Simulation summary

| Crystal | Symmetry | Case | Functional | Remark | Result |
|---|---|---|---|---|---|
| Cu | Fm-3m | W-P pair (W on Cu's site and P on Cu's site), 108-site supercell | RPBE on rescaled r²SCAN geometries | the same calculation in r2SCAN missed its lab check on indium's pairs in Cu and Ag | binding energy (of the most stable configuration found, positive if they attract) 0.412 eV |
| Al | Fm-3m | Mg-O pair (Mg on Al's site and interstitial O), 108-site supercell, 4.39 Å apart, sharing 1 host neighbour, O beside 4 Al | PBEsol on rescaled r²SCAN geometries | not checked against measurements; takes r2SCAN's k-mesh correction, which is too large for this functional; may not be converged with the k-mesh | binding energy (positive if they attract) 0.042 eV |
| Pb single atom + 2 V_S (adjacent, both top layer) in free-standing 1H-MoS2 monolayer | - | - | r²SCAN+rVV10 | this method missed its lab check | binding energy (at its deepest site, against the free atom, positive if bound) 3.34 eV; energy relative to the free atom (at the transition state for passing through) 2.99 eV; energy relative to bulk Pb (at its deepest site) -0.24 eV; energy relative to bulk Pb (at the transition state for passing through) 6.09 eV; energy relative to an adatom on the pristine sheet (at its deepest site) -2.23 eV; energy relative to an adatom on the pristine sheet (at the transition state for passing through) 4.10 eV |
| free-standing monolayer 1H-MoS2 with one Re_Mo substitutional defect and one adsorbed Au atom | - | - | rev-vdW-DF2 on r²SCAN+rVV10 geometries | the same calculation in r2SCAN+rVV10 missed its lab check | binding energy (at its deepest site, against the free atom, positive if bound) 1.51 eV; energy relative to the free atom (at the transition state for passing through) 4.06 eV; energy relative to an adatom on the pristine sheet (at its deepest site) -0.61 eV; energy relative to an adatom on the pristine sheet (at the transition state for passing through) 4.96 eV |
| one Cu atom on free-standing monolayer h-BN with a four-atom hole (one N and its three neighbours) whose 6 rim atoms each carry one H | - | - | RPBE on r²SCAN+rVV10 geometries | the same calculation in r2SCAN+rVV10 missed its lab check | binding energy (at its deepest site, against the free atom, positive if bound) -0.06 eV; energy relative to the free atom (at the transition state for passing through) 0.80 eV; energy relative to an adatom on the pristine sheet (at its deepest site) -0.06 eV; energy relative to an adatom on the pristine sheet (at the transition state for passing through) 0.69 eV |
| CuAl2 | I4/mcm | Mo-O pair (Mo on Al's site and interstitial O), θ phase structure, 96-site supercell, 3.68 Å apart, sharing 1 host neighbour, O beside 4 Al | PBEsol on rescaled r²SCAN geometries | not checked against measurements; the interaction reaches far, so further shells and periodic images may matter | binding energy (positive if they attract) 0.192 eV |
| Ru | No. 194 | interstitial O-O pair, 96-site cell, pair separation 2.15 Å, 2 common host neighbours, 4 Ru neighbours for each O | PBEsol on rescaled r²SCAN geometries | not checked against measurements; the interaction reaches far, so further shells and periodic images may matter | binding energy (positive if they attract) -0.133 eV |
| one Ir atom on free-standing graphene with a single C vacancy, at 2% biaxial tension | - | - | RPBE on r²SCAN+rVV10 geometries | the same calculation in r2SCAN+rVV10 missed its lab check | binding energy (at its deepest site, against the free atom, positive if bound) 8.99 eV; energy relative to an adatom on the pristine sheet (at its deepest site) -8.22 eV |
| Rh | No. 225 | interstitial O-O pair, cell with 108 lattice sites, solute–solute distance 2.65 Å, 1 bridging host atom, both O atoms 4-fold coordinated to Rh | DFT (r2SCAN) | not checked against measurements; the interaction reaches far, so further shells and periodic images may matter | binding energy (positive if they attract) 0.043 eV |
| Cs single atom on pristine 1T-phase ZrS2 monolayer, free-standing | - | - | rev-vdW-DF2 on r²SCAN+rVV10 geometries | the same calculation in r2SCAN+rVV10 missed its lab check | binding energy (at its deepest site, against the free atom, positive if bound) 3.02 eV |
| pristine monolayer hexagonal BN (h-BN), free-standing, with a single zinc atom on it | - | - | HSE06+rVV10 on r²SCAN+rVV10 geometries | the same calculation in r2SCAN+rVV10 missed its lab check | binding energy (at its deepest site, against the free atom, positive if bound) 0.14 eV; energy relative to the free atom (at the transition state for passing through) 7.76 eV |
| Pt single atom on defective free-standing 1H-TaS2 monolayer with one missing Ta atom | - | - | rev-vdW-DF2 | the same calculation in r2SCAN+rVV10 missed its lab check | binding energy (at its deepest site, against the free atom, positive if bound) 8.90 eV; energy relative to the free atom (at the transition state for passing through) -8.49 eV; energy relative to bulk Pt (at its deepest site) -2.99 eV; energy relative to bulk Pt (at the transition state for passing through) -2.59 eV; energy relative to an adatom on the pristine sheet (at its deepest site) -4.86 eV; energy relative to an adatom on the pristine sheet (at the transition state for passing through) -4.45 eV |